[r2SCAN meta-GGA] In2Al4P5Sb (P3m1): cell length a = 4.053 Å, c-axis lattice parameter = 19.90 Å